formula; symmetry; functional; result
Ta2WRh; P4/mmm; DFT-r2SCAN; "electric field gradient V_zz at Rh 7.08 ×10²¹ V/m²; electric field gradient asymmetry η at the rhodium nucleus 0.00"
SrRh6GeAs3; P-6m2; DFT-r2SCAN; "electric field gradient V_zz at Sr -1.88 ×10²¹ V/m²; electric field gradient asymmetry η at the strontium nucleus 0.00; magnitude of the Sr quadrupole coupling constant 13.9 MHz; highest Sr NQR frequency 2.31 MHz; electric field gradient V_zz at Ge -1.05 ×10²¹ V/m²; electric field gradient asymmetry η at the germanium nucleus 0.00"
Ba2SrWO6; C2/m; DFT-r2SCAN; "electric field gradient V_zz at Ba -6.19 ×10²¹ V/m²; electric field gradient asymmetry η at the barium nucleus 0.79; magnitude of the Ba quadrupole coupling constant 35.3 MHz; highest Ba NQR frequency 19.4 MHz; electric field gradient V_zz at Sr -2.62 ×10²¹ V/m²; electric field gradient asymmetry η at the strontium nucleus 0.58"
LaPdGa11; C2/m; DFT-r2SCAN; "electric field gradient V_zz at La 7.56 ×10²¹ V/m²; electric field gradient asymmetry η at the lanthanum nucleus 0.45; magnitude of the La quadrupole coupling constant 37.7 MHz; highest La NQR frequency 7.90 MHz"
TiMoGe; Pmmn; DFT-r2SCAN; "electric field gradient V_zz at Ti -3.34 ×10²¹ V/m²; electric field gradient asymmetry η at the titanium nucleus 0.47; magnitude of the Ti quadrupole coupling constant 19.9 MHz; highest Ti NQR frequency 4.18 MHz; electric field gradient V_zz at Mo -4.02 ×10²¹ V/m²; electric field gradient asymmetry η at the molybdenum nucleus 0.52"
ScZrFe2Si2C; Cm; DFT-r2SCAN; "electric field gradient V_zz at Sc 0.59 ×10²¹ V/m²; electric field gradient asymmetry η at the scandium nucleus 0.36; magnitude of the Sc quadrupole coupling constant 3.16 MHz; highest Sc NQR frequency 0.668 MHz; electric field gradient V_zz at Zr 1.64 ×10²¹ V/m²; electric field gradient asymmetry η at the zirconium nucleus 0.22"
Ag3TaO4; C2/c; DFT-r2SCAN; "electric field gradient V_zz at Ta 7.41 ×10²¹ V/m²; electric field gradient asymmetry η at the tantalum nucleus 0.64; magnitude of the Ta quadrupole coupling constant 568 MHz; highest Ta NQR frequency 116 MHz"
Fe2Pt4Cu3; C2/m; DFT-r2SCAN; "electric field gradient V_zz at Fe 2.52 ×10²¹ V/m²; electric field gradient asymmetry η at the iron nucleus 0.63"